Formula & System & Functional & Remark & mid-film polar off-centering as a proportion of bulk, measured along the bulk off-centering direction [%] & Magnitude of the in-plane relative cation–anion displacement in the middle of the slab [angstrom] & mid-film polar displacement δ_z (cations relative to anions, z toward the positive face) [angstrom] \\
\hline
slab model of the orthorhombic Pca21 HfO2 (001) surface (free-standing, 8 cation layers) & polar c axis, 1 O²⁻ moved from the negative face to the positive face per 1×2 surface supercell of 52 Å² & r²SCAN+rVV10 & not checked against measurements & 110 & 0.009 & 0.316 \\
slab model of the orthorhombic Pca21 Hf0.5Zr0.5O2 (111) surface (free-standing, 5 cation layers) & polar c axis, alternating Hf and Zr planes, 1×2 supercell, 3 F⁻ adsorbed on the positive surface and 3 O replaced by F on the negative surface per 91 Å² cell & r²SCAN+rVV10 & not checked against measurements & 126 & 0.279 & 0.237 \\
slab model of the orthorhombic Pca21 ZrO2 (001) surface (free-standing, 4 cation layers) & polar along c, each face carrying 2 H2O per 27 Å² cell, with 1 H⁺ fewer on the positive face and 1 more on the negative face & r²SCAN+rVV10 & not checked against measurements & 107 & 0.008 & 0.309 \\